Ba$_4$Ti$_2$PtO$_{10}$ in Cmce, neutral interstitial lithium atom, 34-atom cell by GGA-PBE → net spin moment of the cell 1 μB, largest spin moment on one atom 0.446 μB
InGa$_2$As$_3$ in Cm, sulfur-on-arsenic substitution (next to 4 Ga), under +0.8% of biaxial strain in the (10-10) plane ({211} on the underlying cubic axes), 1 in 12 by PET-MAD-S 1.6 (machine-learned potential) → substitution energy -0.11 eV